[rVV10] WMoSe2Te2 (No. 156): theoretical largest E_g near the Fermi energy = 0.489 eV, theoretical energy gap between occupied and unoccupied states = 0.489 eV
[DFT-PBEsol] SrCu2Sb2(100) surface (No. 129), film thickness 11.3 Å: electron work function = 3.94 eV